Calculated properties

We ran PBE+D3(BJ) on VMo3S6Se2 (Pm) and found that its E_form is -0.92 eV per atom.